Computed values

When a copper dopant on a silicon site (Cu_{Si}) in chalcopyrite CdSiP2 (1 in 10) is calculated with LDA (remark: doubtful: the moment doesn't fit the electron count, so bands are partly filled on this k-mesh), the net spin moment of the cell is 0.738 μB and the largest spin moment on one atom is 0.096 μB.
We ran PBEsol on a neutral lanthanum vacancy defect (Vac_{La}) (site 2 of 3) in La6OsI10 (P-1) (34-atom cell) and found that its net spin moment of the cell is 1 μB and its largest spin moment on one atom is 0.064 μB.
We ran HSEsol on a cobalt dopant on a chromium site (Co_{Cr}) (site 2 of 3) in rhombohedral Cr2Se3 (25% Co) and found that its net spin moment of the cell is 9.074 μB and its largest spin moment on one atom is 3.247 μB.
When a molybdenum dopant on a tin site (Mo_{Sn}) in L12 Pd3Sn (Pm-3m) (1 in 8) is calculated with r²SCAN (remark: doubtful: the moment doesn't fit the electron count, so bands are partly filled on this k-mesh), the net spin moment of the cell is 1.711 μB and the largest spin moment on one atom is 1.367 μB.
When an iron dopant on a lithium site (Fe_{Li}) in ferroelectric LiNbO3 (1 in 8) is calculated with r²SCAN+rVV10, the net spin moment of the cell is 3 μB and the largest spin moment on one atom is 3.523 μB.
When a cadmium dopant on a tungsten site (Cd_{W}) in α-WO3 (P4/ncc) (1 in 8) is calculated with PBEsol (remark: doubtful: the moment doesn't fit the electron count, so bands are partly filled on this k-mesh), the net spin moment of the cell is 0.886 μB and the largest spin moment on one atom is 0.938 μB.
When a cobalt dopant on a tungsten site (Co_{W}) in BaWO4 (C2/c) (1 in 4) is calculated with PBEsol, the net spin moment of the cell is 1 μB and the largest spin moment on one atom is 0.500 μB.
When Pb substituting for Tl in KTlTe2 (I4/mcm) (1 in 8) is calculated with PBEsol (remark: doubtful), the net spin moment of the cell is 0.440 μB and the largest spin moment on one atom is 0.041 μB.